Calculated properties

- thermal ALD of RuAl on Al-terminated RuAl(100) from Ru(acac)2(CO)2, then Al(CH3)2Cl, then H2, doses: 10 Pa for 2 s then 100 Pa for 10 s then 100 Pa for 10 s, with 5 s purges, acac: acetylacetonate: a mean-field microkinetic model on r2SCAN+rVV10//rev-vdW-DF2 (worse than guessing on published processes) (remark: this model missed its lab check; the model has no sink for the precursor's carbon, so any that stays limits growth; saturation is unsure, as dense layers rebuild the surface; no growth of RuAl, with solid C favoured; that may be false, as this functional puts deposition too far uphill) net per-cycle Al growth at 200 °C 0.00 atoms/nm², net per-cycle Ru growth at 200 °C 0.00 atoms/nm²
- cross-layer V_S–O_S complex in freestanding single-layer 2H-MoS2: dielectric-dependent range-separated hybrid r2SCAN (remark: such values missed their lab check) (+1/0) thermodynamic transition level above the valence band edge 0.33 eV, (+1/0) thermodynamic transition level below the conduction band edge 2.43 eV, (+1/0) charge transition level relative to the vacuum level -6.33 eV, (0/−1) thermodynamic transition level above the valence band edge 2.08 eV, (0/−1) thermodynamic transition level below the conduction band edge 0.68 eV, (0/-1) charge transition level relative to the vacuum level -4.58 eV
- H-terminated Si(100)-(2×1), one H per surface dimer atom, reaction Si-H* + Ru(cymene)(chd) → Si-Ru(cymene)(chd·H)* (Ru(cymene)(chd) = (1,3-cyclohexadiene)(p-cymene)ruthenium), 1.18 nm² periodic slab, gas held at 10 Pa: transition-state theory on rev-vdW-DF2//r2SCAN+rVV10 (remark: this method missed its lab check on sticking probabilities; a lower path may exist; the path runs on past a lower product; the saddle covers only part of the step; with estimated vibrations) log10(k_−1/s⁻¹) for the reverse step at 250 °C 0.0
- methylated a-SiO2 representing SiOCH, with surface densities of 2.8 nm⁻² for Si-CH3 and 1.4 nm⁻² for OH, reaction O-H* + SiH4 → O-SiH3* + H2, slab cell with a surface area of 1.45 nm²: ωB97M-V//r2SCAN+rVV10 (remark: not checked against measurements; one patch of a glass that a learned potential made; the slab may have a lower form) reaction energy from the separated reactants to the adsorbed products -1.02 eV, reaction energy from the separated reactants to the separated products -0.97 eV, energy of desorption of the volatile product 0.05 eV
- monoclinic hafnium oxide (P21/c), Rh at an interstitial site (Rh_i), charge -1, atom: O with 1 Rh at 2.02 Å and 3 Hf at 2.10 to 2.19 Å, 2.0 Å from the defect: PBEsol ΔSCF on r2SCAN geometries (remark: such values missed their lab check) oxygen 1s core-electron binding energy minus its value at the same site in the defect-free lattice 0.32 eV, O 1s BE shift referenced to the mean over O sites in the pristine host 0.08 eV
- atomic chlorine on the Si-terminated (011) face of IrSi (axes b < a < c), lateral cell area: 1.57 nm²: RPBE//rev-vdW-DF2 (remark: not checked against measurements; the surface itself rearranges; may be far too high, as forms that rebuild the surface were set aside) average formation energy per adsorbate with respect to Cl2 gas, 12.7 adsorbates/nm² -0.71 eV, average formation energy per adsorbate with respect to Cl2 gas, 13.3 adsorbates/nm² -0.61 eV
- Hf0.5Zr0.5O2 (Pca2₁), (111) epitaxial film, biaxial strain of -3%, alloy modelled by one Hf16Zr16O64 SQS, spatially uniform switching via a tetragonal structure: LDA (remark: the same calculation in r2SCAN+rVV10 missed its lab check; the tetragonal structure is distorted; real films switch at far lower fields) intrinsic Ec from the steepest slope of the path (forward) 15.2 MV/cm, backward intrinsic coercive field (maximum-slope estimate from the switching path) 29.9 MV/cm
- CoTe2 (P-3m1), r2SCAN structure: r2SCAN + Boltzmann transport with a constant mean free path (remark: this method missed its lab check; without dispersion, so weakly bound layers or chains may lie too far apart; so anisotropic that a polycrystal's value can lie far from the mean) apparent Hall density at T = 295 K based on the magnitude of the average RH 2.02 ×10²² cm⁻³, ratio of Hall mobility to mean free path (in nm) at 295 K 1.94 cm²/Vs
- gas-phase dissociative ionization e⁻ + TeMe(SMe) → TeMe⁺ + SMe + 2 e⁻: ωB97M-V//ωB97X-D3(BJ) (remark: not checked against measurements) thermodynamic threshold energy at 0 K 10.46 eV
- SiCl + O⁻ channel of DEA to gaseous SiOCl: ωB97M-V//ωB97X-D3(BJ) (remark: not checked against measurements) thermodynamic threshold energy at 0 K 4.08 eV
- gas-phase dissociation MoO2(OEt) → MoO2 + OEt: r2SCAN-D4//ωB97X-D3(BJ) (remark: not checked against measurements; a structure keeps a stray imaginary mode) BDE(0 K) 4.37 eV
- Hf0.5Zr0.5O2:Al (6.25 cat%) in the monoclinic P21/c phase with compensating V_O on 1.56% of sites, Hf15Zr15Al2O63 SQS supercell, one configuration, matched to the polar phase's (111) plane at -1% biaxial strain, own lowest-energy orientation: r2SCAN+rVV10 (remark: not checked against measurements; the monoclinic phase is strongly distorted) mean static dielectric constant at fixed strain 26.9, εr,⊥ (static, clamped), long axis ~55° and twofold axis ~55° to the film's normal, normal within its acute angle 29.2, average ion-clamped dielectric constant ε∞ 4.64, ε_min^S (static, smallest principal value) 17.0, middle eigenvalue of the static dielectric tensor at fixed strain 25.5, highest principal static k value at fixed strain 38.4
- isolated neutral Ti–Pd atom pair, energies in the center-of-mass system, collision at zero impact parameter, lowest state found: scalar-relativistic PBE0 (remark: not checked against measurements) r_min at 1000 eV 0.595 Å, r_min at 3000 eV 0.4096 Å
- the Σ19 (532)[-111] symmetric tilt grain boundary in fcc Rh: r²SCAN min. Rh-Rh interatomic distance, d_min 2.48 Å
- surface-hydroxylated (0001) α-Al2O3 (areal density of bridging OH = 15.3 nm⁻²), F atom (bonded to Mo) of intact adsorbed MoF6, areal coverage of 0.73 per square nanometer: r2SCAN ΔSCF on r2SCAN+rVV10 geometries (remark: not checked against measurements; a bond of the surface opens) initial-state contribution to the fluorine 1s chemical shift from fluorine bonded to molybdenum in MoF6 vapour -2.19 eV
- the reaction CH3NCH* → CH3N* + CH* on Si-terminated TiSi(210) (axes b < c < a): rev-vdW-DF2 breaking C-N bond distance at the TS 1.86 Å, magnitude of the imaginary frequency at the transition state in the rigid-slab approximation 508 1/cm, net Bader charge on the adsorbate in the activated complex -1.84 e, ZPE correction to Ea,fwd -0.09 eV
- the gas-phase abstraction Al(CH3)2Cl + Cl → Al(CH2)(CH3)Cl + HCl: transition-state theory with Eckart tunneling on CCSD(T)//ωB97X-D3(BJ) (remark: this method's rates of abstraction were about tenfold off measurements; in ωB97M-V at 300 °C it's limited by collisions, so only an upper bound; overstated, as the saddle lies below the reactants; the pair may be trapped as a complex) log₁₀ of the rate coefficient in cm³ molecule⁻¹ s⁻¹ at 100 °C in the high-pressure limit -9.5, log₁₀ of the rate coefficient in cm³ molecule⁻¹ s⁻¹ at 200 °C in the high-pressure limit -9.6, log₁₀ of the rate coefficient in cm³ molecule⁻¹ s⁻¹ at 300 °C in the high-pressure limit -9.8, log₁₀ of the rate coefficient in cm³ molecule⁻¹ s⁻¹ at 400 °C in the high-pressure limit -10.0
- a-InGaZnO (In:Ga:Zn = 1:1:2), Zn atom (bonded to 4 O at 1.91 to 2.09 Å), quenched, defect-free, sample ID 2: r²SCAN (remark: such values missed their lab check; a learned potential made the glass; the sign means little, as η is near 1) ⁶⁷Zn NMR quadrupolar coupling parameter C_Q 28.6 MHz, η (EFG) 0.92
- aqueous cleavage of the Si-P bond of SiH2(OH)-PH2 (a cluster model of phosphorus-doped silicon) by water, model with 3 extra explicit waters, reacting associatively in pure water: ωB97M-V/SMD//B3LYP-D4 (remark: this method missed its lab check) ΔE‡_elec(gas) contribution to ΔG‡ (25 °C) 110.1 kJ mol⁻¹, implicit solvation contribution to the free energy barrier at 25 °C -44.0 kJ mol⁻¹, vibrational zero-point term in the activation Gibbs energy at T = 25 °C -6.4 kJ mol⁻¹, thermal enthalpy component of the free energy barrier at 25 °C -0.5 kJ mol⁻¹, entropy correction (-TΔS) to the Gibbs activation energy at 25 °C 39.9 kJ mol⁻¹
- the gas-phase reaction PbEt2 → PbHEt + C2H4: r2SCAN-D4//PBE0-D3(BJ) (remark: not checked against measurements; the saddle lies below the separated products) one-step enthalpy of the transition state relative to the reactants at 298 K 83.2 kJ mol⁻¹
- Cu2O(100) with 5.6 bridging OH/nm² (model of native copper oxide), reaction O-H* + Hf(NMe2)4 → O-Hf(NMe2)3* + HNMe2 (Hf(NMe2)4 = tetrakis(dimethylamido)hafnium) at a full inhibitor layer of bis(dimethylamino)dimethylsilane (bound by SiMe2(NMe2)2 + H* → SiC4H12N* + C2H7N; 1.4 per nm²), slab cell with a surface area of 1.43 nm²: rev-vdW-DF2//r2SCAN+rVV10 (remark: not checked against measurements) reaction energy from the separated reactants to the adsorbed products -1.12 eV, reaction energy from the separated reactants to the separated products -0.71 eV
- Zn vacancy near the interface of amorphous HfO2 on amorphous InGaZn4O7, depth in a-InGaZn4O7 = 2.2 Å, relative to interface 1: HISS (remark: one site in one model; the defect moves or rebonds away from this site; includes a wider rearrangement of the stack; the same calculation in HSE06 missed its lab check) ε(+2/-2) − E_VBM, a-InGaZn4O7 1.83 eV, ε(+1/-2) − E_VBM, a-InGaZn4O7 1.78 eV
- isolated neutral Ni–As atom pair, lowest-energy electronic solution found, vs. two non-interacting atoms: scalar-relativistic r2SCAN (remark: not checked against measurements) pair potential V(r) at r = 1.2 Å 33.88 eV, pair potential V(r) at r = 1.3 Å 19.97 eV, pair potential V(r) at r = 1.4 Å 11.24 eV, pair potential V(r) at r = 1.5 Å 5.628 eV, pair potential V(r) at r = 1.6 Å 2.136 eV, pair potential V(r) at r = 1.8 Å -1.199 eV
- reactant complex of the gas-phase reaction SiCl(CH3)3 + Si(O)(OSiH3)2 → Si(CH3)3(OSiCl(OSiH3)2), singlet; second reactant: a molecular model of a silanone, which is an Si=O; surface modeled: silica: PW6B95-D3(BJ)//ωB97X-D3(BJ) (remark: not checked against measurements) H(298 K) − ΣH(free reactants, 298 K) -63.1 kJ mol⁻¹